DFT results

## monoclinic HfO2 in P21/c, C on O's site next to interstitial F, charge 0, spin 1/2, on the O site with 3 Hf at a mean 2.08 Å, about C1 symmetry, nucleus: O with 3 Hf at 2.02 to 2.11 Å, 2.69 Å from the atom with the most spin
r2SCAN on HSE06 geometries results
remark: a lower, rearranged state exists
¹⁷O quadrupole coupling constant: 1.17 MHz
integrated spin magnetization in the atom's Voronoi volume: 0.018 electrons

## α-quartz SiO₂, phosphorus on the oxygen site (P_O), charge +1, spin 1, about C1 symmetry, nucleus: O with 2 Si at 1.59 to 1.62 Å, 3.09 Å from the atom with the most spin
r2SCAN on HSE06 geometries results
remark: the ground state is unsure
¹⁷O quadrupole coupling constant: -5.07 MHz
integrated spin magnetization in the atom's Voronoi volume: 0.041 electrons

## α-Al₂O₃ in R-3c, germanium-vacancy pair (Ge_Al–v_O), charge 0, spin 1/2, about C1 symmetry, nucleus: O with 3 Al at 1.84 to 1.97 Å and 1 Ge at 1.95 Å, 1.95 Å from the atom with the most spin
DD-PBE0 on HSE06 geometries results
remark: the sign means little, as η is near 1
¹⁷O quadrupole coupling constant: 2.32 MHz

## monoclinic ZrO2 in P21/c, interstitial O next to interstitial O, charge +1, spin 1/2, about C1 symmetry, nucleus: O with 1 O at 1.36 Å and 3 Zr at 2.20 to 2.39 Å, 1.36 Å from the atom with the most spin
r2SCAN on HSE06 geometries results
¹⁷O quadrupole coupling constant: -15.3 MHz
integrated spin magnetization in the atom's Voronoi volume: 0.160 electrons